DFT results

Compound, System, Theory, Remark, Magnetic moment [μB per atom]
monoclinic VTe₂, "2D sheet, 2 monolayers", rVV10, doubtful, 0.02